Task: estimate the HSE result for CaSrSTe [#160].
Answer: calculated lowest direct bandgap 3.147 eV and m_h* (harmonic average over directions) 0.423 m₀

Task: estimate the HSE result for NbSi4C5 [#82].
Answer: elastic stiffness coefficient c33 331.9 GPa, elastic stiffness coefficient c44 143.1 GPa, Poisson's ratio (Hill) 0.309, polycrystalline longitudinal sound velocity 9.280 km/s, S-wave velocity of the polycrystalline material 4.878 km/s and Debye temperature Θ_D from the average sound velocity 729.4 K

Q: What does PET-OMAD-S (machine-learned potential) give for SrCd2Al3 [#191]?
A: The polycrystalline shear modulus in the Voigt-Reuss-Hill approximation is 24.02 GPa, the E_Hill is 62.74 GPa, the elastic stiffness coefficient c11 is 80.75 GPa, the elastic stiffness coefficient c12 is 28.83 GPa, the elastic stiffness coefficient c13 is 43.82 GPa and the elastic stiffness coefficient c33 is 99.17 GPa.

Task: estimate the optB88-vdW result for HgHCl [P1] (remark: without LO-TO splitting).
Answer: maximum zone-center phonon frequency (no LO-TO splitting) 4170 cm^-1

Q: What does PET-MAD-S 1.6 (machine-learned potential) give for HgZn2CdTe4 [#6]?
A: The softest optical mode frequency at q = 0 (negative if unstable) is 25.73 cm^-1.

Q: What does r²SCAN give for ZrMoS4 [Pm] (+3% biaxial strain in the (001) plane)?
A: The DOS within ~0.2 eV of E_F is 0.623 states/eV per atom.

Task: estimate the HSE result for TiGa2Al [#139] (remark: without LO-TO splitting).
Answer: maximum zone-center phonon frequency (no LO-TO splitting) 363 cm^-1

Task: estimate the AM05 result for NiAu4Ag [#123] (remark: doubtful: it includes the strain energy of another functional's geometry).
Answer: formation energy from the elements 0.01 eV/atom

Q: What does GGA-PBEsol give for wurtzite ZnO [P63mc] (+4.5% shear strain between [0001] and [11-20])?
A: The calculated lowest direct bandgap is 0.654 eV.
As measured, unstrained ZnO (P63mc) has a band gap of 3.2 eV (bulk).

Task: estimate the SevenNet-0 (machine-learned potential) result for LuHgOS [#67].
Answer: formation energy from the elements -1.79 eV/atom

Task: estimate the HSE result for Ga3B4P7 [#119] (at 3 GPa).
Answer: softest optical mode frequency at q = 0 (negative if unstable) 86.03 cm^-1

Q: What does PET-OMat-S (machine-learned potential) give for Mg2SiGeSb4 [#82]?
A: The volume is 31.8 Å3/atom.